DFT results

Y3AuZn2 (#123)
functional: r2SCAN+SOC
calculated bandgap: 0.00 eV

YZrInGa (P4mm), on the lattice of ScZrInGa
functional: HISS
calculated bandgap: 0.00 eV

Rb2TeO3 (P321), +1.5% biaxial strain in the (0001) plane
functional: HISS
calculated bandgap: 5.32 eV

CdZn5S6 (P-4m2)
functional: DFT-HSE06
calculated bandgap: 3.00 eV